Computed values

formula; space group; method; largest spin moment on one atom [μB]
PbFe2ZrO6; R3; PBE; 3.913